- methylated amorphous SiO2 (a model of SiOCH), with 2.8 Si-CH3 and 1.4 OH per nm², carrying the product of O-H* + RuCp2 → O-Ru(C5H5)* + CpH, reaction Ru(C5H5)* + H2 → RuH(C5H5)* + H* (with that H on an atom that held the fragment), 1.45 nm² cell, gas at 10 Pa: transition-state theory on ωB97M-V//r2SCAN+rVV10 (remark: not checked against measurements; one patch of a glass that a learned potential made; the product can fall back, so it assumes a further step that takes 1 s; the slab may have a lower form) log10 of the net rate per site in s⁻¹, ignoring competing reactions (150 °C) -15.2, log10 of the net rate per site in s⁻¹, ignoring competing reactions (250 °C) -14.2, log10 of the net rate per site in s⁻¹, ignoring competing reactions (350 °C) -13.6, log10 of the net rate per site in s⁻¹, ignoring competing reactions (450 °C) -13.1
- clean Ru(0001) surface, reaction [C2H3O2]* + Ru(chd)(CO)3 → [C2H3O2]Ru(chd)(CO)2* + CO (Ru(chd)(CO)3 = tricarbonyl(1,3-cyclohexadiene)ruthenium) at a full inhibitor layer of acetic acid (bound by AcOH → C2H3O2* + ½ H2; 7.6 per nm²), less one molecule per cell,, 1.57 nm² supercell, gas pressure 10 Pa: transition-state theory on optB88-vdW//r2SCAN+rVV10 (remark: not checked against measurements; from a constrained structure, not a true saddle; with estimated vibrations) log10 of the net rate per site in s⁻¹, ignoring competing reactions (150 °C) -24.0, log10 of the net rate per site in s⁻¹, ignoring competing reactions (250 °C) -20.2, log10 of the net rate per site in s⁻¹, ignoring competing reactions (350 °C) -17.5
- bare (100) face of TiN, reaction [C2H3O2]* + MoO2Cl2 → Cl* + [C2H3O2]MoO2Cl* at a full inhibitor layer of acetic acid (bound by AcOH → C2H3O2* + ½ H2; 5.6 per nm²), 1.78 nm² supercell, gas pressure 10 Pa: transition-state theory on rev-vdW-DF2//r2SCAN+rVV10 (remark: not checked against measurements; from a constrained structure, not a true saddle; in the adsorbed product the ligand only bridges to the surface; the adsorbed precursor is ionized, so this holds only at about one per cell; the product can fall back, so it assumes a further step that takes 1 s; with estimated vibrations) log10 of the net rate per site in s⁻¹, ignoring competing reactions (250 °C) -17.5, log10 of the net rate per site in s⁻¹, ignoring competing reactions (400 °C) -17.0, log10 of the net rate per site in s⁻¹, ignoring competing reactions (550 °C) -16.7
- clean W(110) surface, reaction Si2Cl6 → Si2Cl5* + Cl* at a full inhibitor layer of (dimethylamino)trimethylsilane (bound by SiMe3(NMe2) → SiC5H14N* + ½ H2; 2.0 per nm²), 1.48 nm² supercell, gas pressure 10 Pa: transition-state theory on r2SCAN+rVV10 (remark: not checked against measurements; from a constrained structure, not a true saddle; other bonds change too; the inhibitors move aside, over an unknown barrier; the rate leaves out the wait in a deeper state, so may be far too fast; the top may be a constrained point on the way into the layer; with estimated vibrations) log10 of the net rate per site in s⁻¹, ignoring competing reactions (250 °C) -9.4, log10 of the net rate per site in s⁻¹, ignoring competing reactions (400 °C) -7.5, log10 of the net rate per site in s⁻¹, ignoring competing reactions (550 °C) -6.3
- hydroxylated m-ZrO₂(1̄11) with 4.5 × 10¹⁴ bridging OH/cm², reaction O-H* + HfCl4 → O-HfCl3* + HCl, 1.33 nm² supercell, gas pressure 10 Pa: transition-state theory on ωB97M-V//r2SCAN+rVV10 (remark: r2SCAN+rVV10 missed its lab check on sticking probabilities; a higher saddle may lie on the way; an unconfirmed saddle; includes a rearrangement of the surface; the saddle covers only part of the step; the saddle may be that of another motion; with estimated vibrations) log10 of the net rate per site in s⁻¹, ignoring competing reactions (150 °C) -2.9, log10 of the net rate per site in s⁻¹, ignoring competing reactions (250 °C) 0.4, log10 of the net rate per site in s⁻¹, ignoring competing reactions (350 °C) 2.6, log10 of the net rate per site in s⁻¹, ignoring competing reactions (450 °C) 3.8
- bare Mo(110), reaction Hf(NMe2)4 → C8H23HfN4* + H* (by C-H scission; Hf(NMe2)4 = tetrakis(dimethylamido)hafnium) at a full inhibitor layer of bis(dimethylamino)dimethylsilane (bound by SiMe2(NMe2)2 → SiC6H17N2* + ½ H2; 2.0 per nm²), 1.54 nm² cell, gas at 10 Pa: transition-state theory on rev-vdW-DF2//r2SCAN+rVV10 (remark: not checked against measurements; a product has no bond to the surface, and might desorb; an unconfirmed saddle; assumes that the H is carried off; the inhibitors move aside, over an unknown barrier; with estimated vibrations) log10 of the net rate per site in s⁻¹, ignoring competing reactions (150 °C) -18.5, log10 of the net rate per site in s⁻¹, ignoring competing reactions (250 °C) -16.1, log10 of the net rate per site in s⁻¹, ignoring competing reactions (350 °C) -14.5
- amorphous Al2O3 with 7.2 OH per nm², reaction Mo(CO)6 → Mo(CO)5* + CO at a full inhibitor layer of butyl(dimethylamino)dimethylsilane (bound by SiMe2(nBu)(NMe2) + H* → SiC6H15* + C2H7N; 2.7 per nm²), 1.11 nm² cell, gas at 10 Pa: transition-state theory on rev-vdW-DF2//r2SCAN+rVV10 (remark: not checked against measurements; from a constrained structure, not a true saddle; one patch of a glass that a learned potential made; the final products' energy is unknown; the slab has a lower form; with estimated vibrations) log10 of the net rate per site in s⁻¹, ignoring competing reactions (150 °C) -67.3, log10 of the net rate per site in s⁻¹, ignoring competing reactions (250 °C) -54.5, log10 of the net rate per site in s⁻¹, ignoring competing reactions (350 °C) -45.8
- clean Cu(111) surface, reaction [C6H6N]* + Hf(OiPr)4 → OiPr* + [C6H6N]Hf(OiPr)3 (Hf(OiPr)4 = tetraisopropoxohafnium) at a full inhibitor layer of aniline (bound by aniline → C6H6N* + ½ H2; 5.4 per nm²), less one molecule per cell,, 1.48 nm² supercell, gas pressure 10 Pa: transition-state theory on optB88-vdW//r2SCAN+rVV10 (remark: not checked against measurements; a surface atom is drawn up, over an unknown barrier; an inhibitor lifts off the surface, over an unknown barrier; from a constrained structure, not a true saddle; the final products' energy is unknown; with estimated vibrations) log10 of the net rate per site in s⁻¹, ignoring competing reactions (150 °C) -21.9, log10 of the net rate per site in s⁻¹, ignoring competing reactions (250 °C) -18.5, log10 of the net rate per site in s⁻¹, ignoring competing reactions (350 °C) -16.2
- a-Si₃N₄ with an areal density of 4.3 per nm² for NH₂ and 4.3 per nm² for NH, reaction NH2* + Si(OH)(OtBu)3 → C12H27O4Si* + NH3 (Si(OH)(OtBu)3 = tris(tert-butoxy)(hydroxy)silane), 1.16 nm² supercell, gas pressure 10 Pa: transition-state theory on rev-vdW-DF2//r2SCAN+rVV10 (remark: this method missed its lab check on sticking probabilities; a lower path may exist; crowded by its periodic images; its edge-sharing tetrahedra may be unusually reactive; one patch of a glass that a learned potential made; the slab has a lower form; with estimated vibrations) log10 of the net rate per site in s⁻¹, ignoring competing reactions (150 °C) -3.6, log10 of the net rate per site in s⁻¹, ignoring competing reactions (250 °C) -3.8, log10 of the net rate per site in s⁻¹, ignoring competing reactions (350 °C) -3.9, log10 of the net rate per site in s⁻¹, ignoring competing reactions (450 °C) -4.0
- Cu₂O(100) with 5.6 bridging OH per 100 Å² (model for the native oxide on copper), reaction C5H7O2* + H* → Hacac at a full inhibitor layer of acetylacetone (enol) (bound by Hacac + OH* → C5H7O2* + H2O; 2.8 per nm²), slab cell with a surface area of 1.43 nm²: transition-state theory on HSE06-D3(BJ)//r2SCAN+rVV10 (remark: r2SCAN+rVV10 missed its lab check on layers' densities and losses; its electronic state is in doubt; the saddle may be that of another motion) log10 of the net rate per site in s⁻¹, ignoring competing reactions (150 °C) -25.2, log10 of the net rate per site in s⁻¹, ignoring competing reactions (250 °C) -16.8, log10 of the net rate per site in s⁻¹, ignoring competing reactions (350 °C) -11.1, log10 of the net rate per site in s⁻¹, ignoring competing reactions (450 °C) -7.1
- bare Co(0001), reaction Ru(tmm)(CO)3 → C7H5O3Ru* + H* (by C-H scission; Ru(tmm)(CO)3 = tricarbonyl(trimethylenemethane)ruthenium) at a full inhibitor layer of butanethiol (bound by BuSH → C4H9S* + ½ H2; 6.1 per nm²), 1.47 nm² cell, gas at 10 Pa: transition-state theory on r2SCAN+rVV10 (remark: not checked against measurements; from a constrained structure, not a true saddle; the final products' energy is unknown; the inhibitors move aside, over an unknown barrier; the top may be a constrained point on the way into the layer; with estimated vibrations) log10 of the net rate per site in s⁻¹, ignoring competing reactions (150 °C) -74.7, log10 of the net rate per site in s⁻¹, ignoring competing reactions (250 °C) -60.7, log10 of the net rate per site in s⁻¹, ignoring competing reactions (350 °C) -51.1
- amorphous Ta₂O₅ with 4.7 OH/nm², reaction C4H12NOSi* + H2O → C4H13NOSi + OH* at a full inhibitor layer of bis(dimethylamino)dimethylsilane (bound by SiMe2(NMe2)2 + H* → SiC4H12N* + C2H7N; 3.1 per nm²), 1.27 nm² supercell, gas pressure 10 Pa: transition-state theory on ωB97M-V//r2SCAN+rVV10 (remark: r2SCAN+rVV10 missed its lab check on layers' densities and losses; a lower path may exist; one patch of a glass that a learned potential made; the loss may only thin the layer; the products lie above the transition state; the slab has a lower form) log10 of the net rate per site in s⁻¹, ignoring competing reactions (150 °C) -8.1, log10 of the net rate per site in s⁻¹, ignoring competing reactions (250 °C) -5.1, log10 of the net rate per site in s⁻¹, ignoring competing reactions (350 °C) -3.3, log10 of the net rate per site in s⁻¹, ignoring competing reactions (450 °C) -2.3